Q: What does HSE06 on r2SCAN geometries give for an O atom (of a hydroxyl; neighbours Ga at 1.84 Å (which has 4 O), Zn at 2.00 Å (5 O); H at 1.001 Å; 1.0 Å from the defect) at interstitial H (charge -1; as a hydroxyl; nearest metals Ga at 2.2 Å, In at 2.5 Å, Zn at 2.6 Å, Ga at 2.7 Å and Ga at 2.8 Å) in a-InGaZnO4 (cooling rate 3 K/ps) (remark: such values missed their lab check; a learned potential made the glass; it may ionize in a larger cell; metals trap two of the electrons, and in HSE06 such forms are almost never as stable as charge +1; includes a lasting rearrangement of the glass)?
A: The ¹⁷O QCC (C_Q) is 6.16 MHz and the asymmetry parameter η of the electric field gradient tensor is 0.48.

Q: What does r2SCAN give for an O atom (bonded to 3 In and 1 Zn; 3.79 Å from the defect) at interstitial H (charge +1; as a hydroxyl; nearest metals Zn at 2.3 Å, In at 2.7 Å, Zn at 2.7 Å, Zn at 2.8 Å and In at 2.8 Å) in amorphous In-Zn oxide (In:Zn = 1:3) (remark: such values missed their lab check; a learned potential made the glass)?
A: The ¹⁷O QCC (C_Q) is 4.26 MHz and the asymmetry parameter η of the electric field gradient tensor is 0.65.

Q: What does r2SCAN give for an O atom (bonded to 3 In and 1 Zn; 3.17 Å from the defect) at an O vacancy holding two H (charge +2; as one H on metal and a hydroxyl; the missing O was bonded to 3 In and 1 Zn; nearest metals In at 2.0 Å, In at 2.5 Å, In at 2.6 Å, Zn at 2.6 Å and In at 3.6 Å) in amorphous In-Ga-Zn oxide (In:Ga:Zn = 5:1:3) (remark: such values missed their lab check; a learned potential made the glass)?
A: The ¹⁷O QCC (C_Q) is 2.13 MHz and the asymmetry parameter η of the electric field gradient tensor is 0.03.

Q: What does LAK on r2SCAN geometries give for an O atom (bonded to 2 In and 1 Ga; to 2 In and 2 Ga without the defect; 2.73 Å from the defect) at interstitial H (charge -1; as a hydroxyl; nearest metals Ga at 2.4 Å, Ga at 2.4 Å, In at 2.5 Å, In at 2.6 Å and Ga at 3.0 Å) in a-In-Ga-O (cation ratio In:Ga = 1:5) (remark: such values missed their lab check; a learned potential made the glass; metals trap two of the electrons, and in HSE06 such forms are almost never as stable as charge +1)?
A: The ¹⁷O QCC (C_Q) is 4.47 MHz.